{"formula": "NaFeAl4O8", "sg": "P2/m", "case": "(10-1) surface", "xc": "r²SCAN+U", "ionization energy [eV]": 5.7}
{"formula": "rhombohedral ScSiTe3", "sg": "#148", "xc": "diffusion Monte Carlo on cohesion (with LDA's fixed nodes, against r²SCAN+rVV10)", "correction by diffusion Monte Carlo to the cohesive energy [eV per atom]": -0.19}
{"formula": "monoclinic magnesium manganese scandium nitride (Mg3MnScN4)", "sg": "#13", "xc": "HSE06", "net moment [μB/atom]": 0.0}
{"formula": "Sc2Ge5", "sg": "Pmm2", "xc": "r2SCAN", "energy of formation [eV/atom]": -0.5}
{"formula": "cubic thulium scandium oxide (TmSc3O6)", "sg": "#216", "xc": "r2SCAN", "density [g/cm³]": 5.25, "energy above competing phases [meV/atom]": 219}
{"formula": "Cu2FeAlO5", "sg": "P-1", "xc": "r²SCAN+U", "theoretical band gap [eV]": 0.5}
{"formula": "cubic francium radium mercury antimonide (FrRaHgSb)", "sg": "#216", "xc": "r2SCAN", "bulk modulus [GPa]": 20}
{"formula": "cubic magnesium chromium telluride (MgCr2Te4)", "sg": "#227", "xc": "r²SCAN+rVV10", "density [g/cm³]": 5.48, "energy above competing phases [meV/atom]": 16, "cohesive energy [eV/atom]": 3.36}